First-principles data

1. cubic strontium fluoride (space group Fm-3m), (311) surface, film thickness 5.3 Å: HSE06@PBE theoretical band gap 6.75 eV
2. CuPt-ordered In0.5Ga0.5Sb, (11-20) surface, film thickness 6.6 Å: LDA theoretical band gap 0.00 eV; vs observed: bulk In0.5Ga0.5Sb (alloy, F-43m): band gap 0.34 eV
3. GeSb2Se2Te2 (space group R3m), sheet, 1 layer: r2SCANh theoretical band gap 0.83 eV
4. Bi3 S2 Sb1 Se2 Te2 (space group Cm): HSE06+D3(BJ) theoretical band gap 0.49 eV